First-principles data

* freestanding (110)-oriented rutile TiO₂ (P42/mnm) film 6 cation layers thick, 2×1 cell, bare, 1 Al on Ti sites and 1 F on O sites per 38 Å² cell, dopants in the outermost cation layer: r2SCAN+rVV10 (remark: not checked against measurements; the k-mesh can miss a band edge) ionization energy of the surface near the dopants 7.50 eV, IP (far surface) 7.58 eV, χ (dopant-side surface) 5.20 eV, depth of the conduction band minimum below the vacuum level of the far face 5.28 eV, computed band gap E_g (counting any surface states) 2.3 eV
* IrAl (Pm3̄m), K diffusion via vacancies, substitutional on the Al site, paired with V_Al: PBEsol on r2SCAN geometries (remark: not checked against measurements; may not be converged with the cell's size) solute–vacancy binding energy (positive = attractive) -0.29 eV
* gas-phase dissociation Mg(EtCp)(NH2) → Mg(EtCp) + NH2: CCSD(T)//ωB97X-D3(BJ) (remark: not checked against measurements) bond strength (BDE, 0 K) 3.60 eV
* surface step Al(CH₃)₂Cl₂* → Al(CH₃)Cl₂* + CH₃* on aluminum/copper-terminated η2-CuAl(001), cell axes b < c < a: optB88-vdW//rev-vdW-DF2 (remark: this method puts whole depositions too far uphill) ΔE of reaction with adsorbates at infinite separation -0.50 eV